LaTaN2O (Fmmm) by optB88-vdW => energy of formation -2.38 eV per atom